orthorhombic MgPdAuZn [Pmmm] was studied in r2SCAN, where its Pd-4d N(E<sub>F</sub>) per eV per Pd atom equals 0.21, its Au-5d N(E<sub>F</sub>) per eV per Au atom equals 0.081 and its Zn-3d N(E<sub>F</sub>) per eV per Zn atom equals 0.007.
Within r2SCAN, tetragonal ordered Mg<sub>0.8</sub>Zn<sub>0.2</sub>Rh [P4/mmm] is found to have a Rh-4d N(E<sub>F</sub>) per eV per Rh atom of 0.65 and a Zn-3d N(E<sub>F</sub>) per eV per Zn atom of 0.023.
Within r2SCAN, tetragonal BaAg<sub>5</sub>Cd [I-4m2] is found to have a Ba-5d N(E<sub>F</sub>) per eV per Ba atom of 1.12, an Ag-4d N(E<sub>F</sub>) per eV per Ag atom of 0.046 and a Cd-4d N(E<sub>F</sub>) per eV per Cd atom of 0.014.
Within r2SCAN, tetragonal Ca<sub>2</sub>MgSbN [P4/mmm] is found to have a Ca-3d N(E<sub>F</sub>) per eV per Ca atom of 0.004, a Sb-5s N(E<sub>F</sub>) per eV per Sb atom of 0.001, a Sb-5p N(E<sub>F</sub>) per eV per Sb atom of 0.020 and a N-2p N(E<sub>F</sub>) per eV per N atom of 0.003.
tetragonal Ti<sub>2</sub>Pd<sub>3</sub>Cu [P4mm] was studied in r2SCAN, where its Ti-3d N(E<sub>F</sub>) per eV per Ti atom equals 0.58, its Pd-4d N(E<sub>F</sub>) per eV per Pd atom equals 0.10 and its Cu-3d N(E<sub>F</sub>) per eV per Cu atom equals 0.035.
V2Pd9Zn [P4/mmm] was studied in r2SCAN, where its V-3d N(E<sub>F</sub>) per eV per V atom equals 1.46, its Pd-4d N(E<sub>F</sub>) per eV per Pd atom equals 0.63 and its Zn-3d N(E<sub>F</sub>) per eV per Zn atom equals 0.008.
Within r2SCAN, hexagonal LaHg<sub>2</sub> [P6/mmm] is found to have a La-5d N(E<sub>F</sub>) per eV per La atom of 1.13, a La-4f N(E<sub>F</sub>) per eV per La atom of 0.16 and a Hg-5d N(E<sub>F</sub>) per eV per Hg atom of 0.020.
Within r2SCAN, Fe3Al2Si [P-3m1] is found to have a Fe-3d N(E<sub>F</sub>) per eV per Fe atom of 0.77, an Al-3p N(E<sub>F</sub>) per eV per Al atom of 0.081 and a Si-3p N(E<sub>F</sub>) per eV per Si atom of 0.098.
rhombohedral YNiRh<sub>2</sub>Ga<sub>4</sub> [R-3m] was studied in r2SCAN, where its Y-4d N(E<sub>F</sub>) per eV per Y atom equals 0.48, its Ni-3d N(E<sub>F</sub>) per eV per Ni atom equals 0.59, its Rh-4d N(E<sub>F</sub>) per eV per Rh atom equals 0.63, its Ga-4s N(E<sub>F</sub>) per eV per Ga atom equals 0.045 and its Ga-4p N(E<sub>F</sub>) per eV per Ga atom equals 0.27.
Within r2SCAN, tetragonal Y<sub>2</sub>CoRuSi<sub>2</sub> [P-4m2] is found to have an Y-4d N(E<sub>F</sub>) per eV per Y atom of 0.66, a Co-3d N(E<sub>F</sub>) per eV per Co atom of 0.36, a Ru-4d N(E<sub>F</sub>) per eV per Ru atom of 0.28 and a Si-3p N(E<sub>F</sub>) per eV per Si atom of 0.18.
Within r2SCAN, Sc2PtAu [Fm-3m] is found to have a Sc-3d N(E<sub>F</sub>) per eV per Sc atom of 0.66, a Pt-5d N(E<sub>F</sub>) per eV per Pt atom of 0.24 and an Au-5d N(E<sub>F</sub>) per eV per Au atom of 0.11.
tetragonal Mg<sub>6</sub>PdIn [P4/mmm] was studied in r2SCAN, where its Pd-4d N(E<sub>F</sub>) per eV per Pd atom equals 0.093, its In-5s N(E<sub>F</sub>) per eV per In atom equals 0.056 and its In-5p N(E<sub>F</sub>) per eV per In atom equals 0.60.